DFT results

| Crystal | Space group | Functional | Computed DD-RSH-CAM minimum direct gap minus fundamental gap [eV] |
|---|---|---|---|
| lithium magnesium hydride (Li2MgH4) | Cmmm | DD-RSH-CAM | 0.03 |
| cesium mercury selenide (Cs2Hg3Se4) | Ibam | DD-RSH-CAM with spin-orbit coupling | 0.00 |
| Zn2GeSe4 | P-42m | DD-RSH-CAM with spin-orbit coupling | 0.00 |
| cesium rubidium sulfide (CsRbS) | P4/nmm | DD-RSH-CAM with spin-orbit coupling | 0.00 |
| HfSeS | R3m | DD-RSH-CAM with spin-orbit coupling | 1.28 |
| zincblende BeSe | F-43m | DD-RSH-CAM with spin-orbit coupling | 1.99 |
| Cd2SeBr2 | R-3m | DD-RSH-CAM with spin-orbit coupling | 0.21 |
| CaSnN2 | R-3m | DD-RSH-CAM with spin-orbit coupling | 0.09 |
| InSCl | Pmmn | DD-RSH-CAM with spin-orbit coupling | 0.00 |
| InGaS3 | Cmc21 | DD-RSH-CAM with spin-orbit coupling | 0.14 |
| Ge2Se3Cl2 | Imm2 | DD-RSH-CAM with spin-orbit coupling | 0.00 |
| calcium beryllium nitride (CaBe2N2) | I4/mcm | DD-RSH-CAM | 0.18 |
| In3Si2H2S3 | P21/m | DD-RSH-CAM with spin-orbit coupling | 0.00 |
| cesium silver iridium fluoride (Cs2AgIrF6) | Fm-3m | DD-RSH-CAM with spin-orbit coupling | 0.00 |
| NaHTe | R3m | DD-RSH-CAM with spin-orbit coupling | 0.59 |
| Cs2GeBr2F4 | I4/mmm | DD-RSH-CAM with spin-orbit coupling | 0.00 |
| NaAcPo2 | R-3m | DD-RSH-CAM with spin-orbit coupling | 0.35 |
| Na4IBr3 | Pm-3m | DD-RSH-CAM with spin-orbit coupling | 0.00 |
| La2ThO4Te | P4/mmm | DD-RSH-CAM with spin-orbit coupling | 0.04 |
| TlIn3Br4 | Pmmn | DD-RSH-CAM with spin-orbit coupling | 0.25 |
| Sr3SiO | R-3c | DD-RSH-CAM with spin-orbit coupling | 0.00 |
| strontium calcium arsenide (SrCaAs2) | P-62m | DD-RSH-CAM with spin-orbit coupling | 0.90 |
| CaZn2P2 | P-3m1 | DD-RSH-CAM with spin-orbit coupling | 0.52 |
| demicheleite-(Br) (BiSBr) | Pnma | DD-RSH-CAM with spin-orbit coupling | 0.07 |
| Ag2SiP2 | I-42d | DD-RSH-CAM with spin-orbit coupling | 0.02 |
| lithium strontium antimonide (LiSrSb) | Pnma | DD-RSH-CAM with spin-orbit coupling | 0.00 |
| Sn2(BO3)Cl | P321 | DD-RSH-CAM with spin-orbit coupling | 0.18 |
| lithium magnesium indium chloride (Li6Mg5In4Cl20) | I4/mmm | DD-RSH-CAM with spin-orbit coupling | 0.00 |
| rubidium calcium bismuth iodide (Rb2CaBiI) | P4/nmm | DD-RSH-CAM with spin-orbit coupling | 0.00 |
| cesium silver hydride (CsAgH2) | P4/mmm | DD-RSH-CAM with spin-orbit coupling | 1.04 |
| Sr2BiTaO6 | P21/c | DD-RSH-CAM with spin-orbit coupling | 0.10 |
| rubidium potassium telluride (RbKTe2) | P63/mmc | DD-RSH-CAM with spin-orbit coupling | 0.00 |